Computed values

compound, system, method, remark, result
gaseous NbH, name: niobium monohydride, binary-encounter-Bethe (BEB) theory on G0W0 levels//ωB97X-D3(BJ), not checked against measurements, "electron-impact ionization rate coefficient (Maxwellian electrons, kT = 2 eV) 1.5e-15 m³/s; electron-impact ionization rate coefficient (Maxwellian electrons, kT = 3 eV) 7e-15 m³/s; electron-impact ionization rate coefficient (Maxwellian electrons, kT = 5 eV) 2.8e-14 m³/s; electron-impact ionization rate coefficient (Maxwellian electrons, kT = 10 eV) 9.2e-14 m³/s"
gaseous LaCl3(PMe3), name: trichloro(trimethylphosphine)lanthanum, binary-encounter-Bethe (BEB) theory on G0W0 levels//ωB97X-D3(BJ), not checked against measurements, "electron-impact ionization rate coefficient (Maxwellian electrons, kT = 2 eV) 8.2e-16 m³/s; electron-impact ionization rate coefficient (Maxwellian electrons, kT = 3 eV) 7e-15 m³/s; electron-impact ionization rate coefficient (Maxwellian electrons, kT = 5 eV) 4.5e-14 m³/s; electron-impact ionization rate coefficient (Maxwellian electrons, kT = 10 eV) 2.2e-13 m³/s"
gaseous Ni(CO)3(PMe3), name: tricarbonyl(trimethylphosphine)nickel, binary-encounter-Bethe (BEB) theory on G0W0 levels//ωB97X-D3(BJ), not checked against measurements, "electron-impact ionization rate coefficient (Maxwellian electrons, kT = 2 eV) 8.5e-16 m³/s; electron-impact ionization rate coefficient (Maxwellian electrons, kT = 3 eV) 5.3e-15 m³/s; electron-impact ionization rate coefficient (Maxwellian electrons, kT = 5 eV) 3.1e-14 m³/s; electron-impact ionization rate coefficient (Maxwellian electrons, kT = 10 eV) 1.6e-13 m³/s"
gaseous SbMe2(NEt2), name: (diethylamido)dimethylantimony, binary-encounter-Bethe (BEB) theory on Hartree-Fock orbitals with an ωB97M-V threshold, not checked against measurements, "electron-impact ionization rate coefficient (Maxwellian electrons, kT = 2 eV) 1e-15 m³/s; electron-impact ionization rate coefficient (Maxwellian electrons, kT = 3 eV) 6.3e-15 m³/s; electron-impact ionization rate coefficient (Maxwellian electrons, kT = 5 eV) 3.5e-14 m³/s; electron-impact ionization rate coefficient (Maxwellian electrons, kT = 10 eV) 1.7e-13 m³/s"
gaseous Cr(CO)5(NH3), name: amminepentacarbonylchromium, binary-encounter-Bethe (BEB) theory on Hartree-Fock orbitals with an ωB97M-V threshold, not checked against measurements; its ionization threshold is unsure, "electron-impact ionization rate coefficient (Maxwellian electrons, kT = 2 eV) 8.5e-16 m³/s; electron-impact ionization rate coefficient (Maxwellian electrons, kT = 3 eV) 4.4e-15 m³/s; electron-impact ionization rate coefficient (Maxwellian electrons, kT = 5 eV) 2.2e-14 m³/s; electron-impact ionization rate coefficient (Maxwellian electrons, kT = 10 eV) 1.1e-13 m³/s"
gaseous GeH3, name: germyl radical, binary-encounter-Bethe (BEB) theory on G0W0 levels//ωB97X-D3(BJ), not checked against measurements, "electron-impact ionization rate coefficient (Maxwellian electrons, kT = 2 eV) 2.7e-16 m³/s; electron-impact ionization rate coefficient (Maxwellian electrons, kT = 3 eV) 1.8e-15 m³/s; electron-impact ionization rate coefficient (Maxwellian electrons, kT = 5 eV) 1e-14 m³/s; electron-impact ionization rate coefficient (Maxwellian electrons, kT = 10 eV) 4.6e-14 m³/s"
gaseous AsCl2, name: arsenic dichloride, binary-encounter-Bethe (BEB) theory on G0W0 levels//ωB97X-D3(BJ), not checked against measurements, "electron-impact ionization rate coefficient (Maxwellian electrons, kT = 2 eV) 3.2e-16 m³/s; electron-impact ionization rate coefficient (Maxwellian electrons, kT = 3 eV) 2.6e-15 m³/s; electron-impact ionization rate coefficient (Maxwellian electrons, kT = 5 eV) 1.7e-14 m³/s; electron-impact ionization rate coefficient (Maxwellian electrons, kT = 10 eV) 8.3e-14 m³/s"
gaseous Pt(O2CH), name: (formato)platinum, binary-encounter-Bethe (BEB) theory on Hartree-Fock orbitals with an ωB97M-V threshold, not checked against measurements; its ionization threshold is unsure, "electron-impact ionization rate coefficient (Maxwellian electrons, kT = 2 eV) 2.8e-16 m³/s; electron-impact ionization rate coefficient (Maxwellian electrons, kT = 3 eV) 2.3e-15 m³/s"
gaseous SeMe(iPr), name: isopropyl(methyl)selenium, binary-encounter-Bethe (BEB) theory on G0W0 levels//ωB97X-D3(BJ), not checked against measurements, "electron-impact ionization rate coefficient (Maxwellian electrons, kT = 2 eV) 7.5e-16 m³/s; electron-impact ionization rate coefficient (Maxwellian electrons, kT = 3 eV) 4.9e-15 m³/s; electron-impact ionization rate coefficient (Maxwellian electrons, kT = 5 eV) 2.7e-14 m³/s; electron-impact ionization rate coefficient (Maxwellian electrons, kT = 10 eV) 1.3e-13 m³/s"
gaseous Zr(NMe2)2(OH)2, name: bis(dimethylamido)dihydroxozirconium, binary-encounter-Bethe (BEB) theory on G0W0 levels//ωB97X-D3(BJ), not checked against measurements, "electron-impact ionization rate coefficient (Maxwellian electrons, kT = 2 eV) 9.8e-16 m³/s; electron-impact ionization rate coefficient (Maxwellian electrons, kT = 3 eV) 6.6e-15 m³/s; electron-impact ionization rate coefficient (Maxwellian electrons, kT = 5 eV) 3.9e-14 m³/s; electron-impact ionization rate coefficient (Maxwellian electrons, kT = 10 eV) 1.9e-13 m³/s"
gaseous TeEtCl, name: chloro(ethyl)tellurium, binary-encounter-Bethe (BEB) theory on G0W0 levels//ωB97X-D3(BJ), not checked against measurements, "electron-impact ionization rate coefficient (Maxwellian electrons, kT = 2 eV) 8e-16 m³/s; electron-impact ionization rate coefficient (Maxwellian electrons, kT = 3 eV) 5.1e-15 m³/s; electron-impact ionization rate coefficient (Maxwellian electrons, kT = 5 eV) 2.7e-14 m³/s; electron-impact ionization rate coefficient (Maxwellian electrons, kT = 10 eV) 1.2e-13 m³/s"
gaseous Ir(OAc), name: (acetato)iridium, binary-encounter-Bethe (BEB) theory on G0W0 levels//ωB97X-D3(BJ), not checked against measurements; a ground state's spin is unsure, "electron-impact ionization rate coefficient (Maxwellian electrons, kT = 2 eV) 8.8e-16 m³/s; electron-impact ionization rate coefficient (Maxwellian electrons, kT = 3 eV) 5.4e-15 m³/s; electron-impact ionization rate coefficient (Maxwellian electrons, kT = 5 eV) 2.8e-14 m³/s; electron-impact ionization rate coefficient (Maxwellian electrons, kT = 10 eV) 1.2e-13 m³/s"
gaseous HF, name: hydrogen fluoride, binary-encounter-Bethe (BEB) theory on G0W0 levels//ωB97X-D3(BJ), not checked against measurements, "electron-impact ionization rate coefficient (Maxwellian electrons, kT = 2 eV) 3e-18 m³/s; electron-impact ionization rate coefficient (Maxwellian electrons, kT = 3 eV) 6.1e-17 m³/s; electron-impact ionization rate coefficient (Maxwellian electrons, kT = 5 eV) 7.9e-16 m³/s; electron-impact ionization rate coefficient (Maxwellian electrons, kT = 10 eV) 6.8e-15 m³/s"
gaseous Cr(CO)5(PH3), name: pentacarbonyl(phosphine)chromium, binary-encounter-Bethe (BEB) theory on Hartree-Fock orbitals with an ωB97M-V threshold, not checked against measurements; its ionization threshold is unsure, "electron-impact ionization rate coefficient (Maxwellian electrons, kT = 2 eV) 6.5e-16 m³/s; electron-impact ionization rate coefficient (Maxwellian electrons, kT = 3 eV) 3.9e-15 m³/s; electron-impact ionization rate coefficient (Maxwellian electrons, kT = 5 eV) 2.2e-14 m³/s; electron-impact ionization rate coefficient (Maxwellian electrons, kT = 10 eV) 1.2e-13 m³/s"
gaseous SnMeI2, name: diiodo(methyl)tin, binary-encounter-Bethe (BEB) theory on G0W0 levels//ωB97X-D3(BJ), not checked against measurements, "electron-impact ionization rate coefficient (Maxwellian electrons, kT = 2 eV) 1.2e-15 m³/s; electron-impact ionization rate coefficient (Maxwellian electrons, kT = 3 eV) 8e-15 m³/s; electron-impact ionization rate coefficient (Maxwellian electrons, kT = 5 eV) 4.2e-14 m³/s; electron-impact ionization rate coefficient (Maxwellian electrons, kT = 10 eV) 1.8e-13 m³/s"
gaseous PdCpF, name: (cyclopentadienyl)fluoropalladium, binary-encounter-Bethe (BEB) theory on G0W0 levels//ωB97X-D3(BJ), not checked against measurements; a ground state's spin is unsure, "electron-impact ionization rate coefficient (Maxwellian electrons, kT = 2 eV) 5.6e-16 m³/s; electron-impact ionization rate coefficient (Maxwellian electrons, kT = 3 eV) 4.1e-15 m³/s; electron-impact ionization rate coefficient (Maxwellian electrons, kT = 5 eV) 2.5e-14 m³/s; electron-impact ionization rate coefficient (Maxwellian electrons, kT = 10 eV) 1.3e-13 m³/s"